formula & space group & method & bulk modulus [GPa] \\
\hline
Cu$_7$Ag & Pmmm, orthorhombic & r²SCAN & 150 \\
NdBi2O4Cl & P4/mmm & r²SCAN & 73 \\
Cu3GaS4 & I-42m & r2SCAN+rVV10 & 92 \\
Na$_2$NpO$_4$ & Pbca, orthorhombic & r2SCAN+U & 62 \\
Ni$_8$InSn$_8$O$_3$(BO$_3$)$_{15}$ & R3, rhombohedral & r2SCAN+U & 168 \\
In8SbAs7 & F-43m & r2SCAN+rVV10 & 58 \\
Ni6Sn2B & Fm-3m & r2SCAN+rVV10 & 191 \\
Ni$_3$IrGe$_2$ & Pmc2$_1$, orthorhombic & r²SCAN & 211 \\
BaGaBi2 & I4/mmm & r2SCAN+rVV10 & 32 \\
Mg$_2$Ge$_3$O$_8$ & C2/m, monoclinic & r²SCAN & 162 \\
Cs$_6$K$_7$ & P6$_3$/mmc, hexagonal & r2SCAN+rVV10 & 3 \\
Th2Zr3Si4 & P21/c & r²SCAN & 121 \\
HgCd$_2$Te$_3$ & Cc, monoclinic & r2SCAN+rVV10 & 43 \\
MgZr$_2$Ga$_2$ & P4/mbm, tetragonal & r²SCAN & 105 \\
half-Heusler MgPdSb & F-43m & r2SCAN+rVV10 & 94 \\
Sc$_2$GeSe & R$\bar{3}$m, rhombohedral & r²SCAN & 80 \\